First-principles data

compound & symmetry & method & remark & magnetization M [μB/atom] \\
\hline
SrPtAl2 & Cmcm & DFT-PBEsol & - & 0.00 \\
RbLi4Pb2Cl13 & P1 & r2SCAN+rVV10 & - & 0.00 \\
Ti$_3$Mo$_2$Si$_3$ & P6$_3$/mcm, No. 193 & DFT-r2SCAN & - & 0.00 \\
CsZnF$_3$ & P6$_3$/mmc, No. 194 & DFT-r2SCAN & - & 0.00 \\
Sm$_3$ReO$_8$ & P2$_1$/c, No. 14 & DFT-r2SCAN & 4f moments left out & 0.00 \\
Ca3Pb2Bi2O12 & R-3 & r2SCAN+rVV10 & - & 0.00 \\
Ba$_2$OSe & P4/nmm, No. 129 & DFT-r2SCAN & - & 0.00 \\
ordered Na$_{0.5}$Li$_{0.5}$ScO$_2$ & R$\bar{3}$m, No. 166 & DFT-r2SCAN & - & 0.00 \\
Pt$_3$ThS$_4$ & Pm$\bar{3}$n, No. 223 & r2SCAN+rVV10 & - & 0.00 \\
Na$_2$MoO$_4$ & I$\bar{4}$2d, No. 122 & DFT-r2SCAN & - & 0.00 \\
Li2RhPb & F-43m & r2SCAN+rVV10 & - & 0.00 \\
wurtzite-stannite Ag$_2$HgSnS$_4$ & - & r2SCAN+rVV10 & - & 0.00 \\
CeZr$_2$Mo$_6$ & P$\bar{3}$m1, No. 164 & DFT-PBE & - & 0.00 \\
tetragonal GeAs & - & DFT-r2SCAN & - & 0.00 \\
α-AlH$_3$ & - & DFT-r2SCAN & - & 0.00 \\
PbZn$_{26}$S$_{27}$ & F$\bar{4}$3m, No. 216 & DFT-r2SCAN & - & 0.00 \\